DFT results

IrRh4, (110)-oriented slab, t_film ≈ 8 Å, surface ∥ parent {210}_cubic, outermost Rh → Co by r2SCAN meta-GGA => calculated energy gap 0.00 eV
pyrite lithium superoxide(001) surface, 9.6-Å-thick slab by HSE06 hybrid DFT (remark: doubtful: it includes the strain energy of another functional's geometry) => surface energy -1.35 J/m2